Calculated properties

Q: What does DFT (r2SCAN) give for K2Na3LiSb2 in P-4m2?
A: The E_f is -0.59 eV/atom.

Q: What does DFT (r2SCAN) give for Ca3Al2Ge4O14 in P321?
A: The mass density is 4.17 g cm⁻³, the energy relative to the most stable decomposition products is 65 meV atom⁻¹ and the energy of cohesion is 5.58 eV/atom.